Calculated properties

rev-vdW-DF2 run on ZnSiSb2 [I-42d, tetragonal] finished: electron effective mass = 0.02 m_e
optB88-vdW run on In5AlP6 [P3m1, trigonal] finished: electron effective mass = 0.08 m_e
r2SCAN+D3(BJ) run on TiGe3N4O2 [P1] (remark: doubtful) finished: electron effective mass = 3.70 m_e
optB86b-vdW run on ordered Mg0.5Zn0.5PtO3 [R3, rhombohedral] finished: electron effective mass = 1.47 m_e
DFT-PBEsol run on K3Cu2AgC6 [C2/m, monoclinic] (remark: doubtful: it relaxed to a cell whose proportions differ from the given one's by over 8%) finished: electron effective mass = 0.53 m_e
r2SCAN+D3(BJ)-ATM run on Ga4C3 [R-3m, rhombohedral] finished: electron effective mass = 0.21 m_e
TASK run on Ba3La4O9 [R32, rhombohedral] finished: electron effective mass = 1.03 m_e
DFT-r2SCAN run on CaMg2BiAs [P3m1, trigonal] (remark: doubtful) finished: electron effective mass = 0.13 m_e
rev-vdW-DF2 run on ScAlBi2O6 [Cm, monoclinic] finished: electron effective mass = 0.92 m_e
DFT (LDA) run on RbLi2PBr6 [R-3, rhombohedral] (remark: doubtful) finished: electron effective mass = 0.70 m_e
rev-vdW-DF2 run on Ba4BiSbO8 [Cmmm, orthorhombic] finished: electron effective mass = 0.51 m_e
DFT-PBEsol run on CaLaAgS3 [P2_1/m, monoclinic] finished: electron effective mass = 0.47 m_e
DFT (LDA) run on ZnY2O4 [Fd-3m, cubic] finished: electron effective mass = 0.34 m_e
WC run on Na3SeO4F [P-43m, cubic] finished: electron effective mass = 0.59 m_e
r2SCAN+D3(BJ) run on Rh3P3I4Cl2 [Cm] finished: electron effective mass = 0.39 m_e
DFT-r2SCAN run on Mg2Mn2S3Se [R3m] (remark: not the ground state; doubtful) finished: electron effective mass = 1.86 m_e
DFT-PBEsol run on Ag4OSe [P4mm, tetragonal] (remark: doubtful: the gap is so narrow that the bands may be inverted) finished: electron effective mass = 0.15 m_e
DFT-r2SCAN run on ordered In0.5Al0.25Ga0.25S [C2, monoclinic] (remark: doubtful: this method may have relaxed the cell to another structure than the given one) finished: electron effective mass = 0.48 m_e
PBEsol+U run on SrRhO6I [P312] finished: electron effective mass = 1.11 m_e
DFT-PBEsol run on ordered AgGaSe0.5S0.5Te [P1, triclinic] finished: electron effective mass = 0.06 m_e
r2SCAN+D3(BJ) run on ordered Bi2S0.5Se2.5 [C2/m, monoclinic] finished: electron effective mass = 0.19 m_e
TASK run on Na2InAsI6 [R3, rhombohedral] finished: electron effective mass = 0.51 m_e
DFT-PBEsol run on KGaGe [P6_3/mmc, hexagonal] (remark: doubtful: the gap is so narrow that the bands may be inverted) finished: electron effective mass = 0.32 m_e
DFT-PBEsol run on Ba2Nb2O7 [C2/m] (remark: doubtful) finished: electron effective mass = 0.58 m_e
DFT-r2SCAN run on Ag2ZnZrTe4 [I-4] finished: electron effective mass = 0.51 m_e
rev-vdW-DF2 run on SrY2F8 [C2/m, monoclinic] finished: electron effective mass = 0.86 m_e
DFT-r2SCAN run on MgCd2SSe2 [P3m1, trigonal] finished: electron effective mass = 0.23 m_e
AK13 run on Li5NI2 [Immm, orthorhombic] finished: electron effective mass = 0.56 m_e
vdW-DF3-opt1 run on SrTlClBr2 [P2_1/m, monoclinic] finished: electron effective mass = 0.75 m_e
WC run on CsBeAs [P6_3/mmc, hexagonal] finished: electron effective mass = 0.28 m_e
mTASK run on ordered Sn0.1Ge0.3Si0.6 [R3m, rhombohedral] finished: electron effective mass = 0.28 m_e
DFT-r2SCAN run on Cd3Zn4S6Se [R3m, rhombohedral] finished: electron effective mass = 0.17 m_e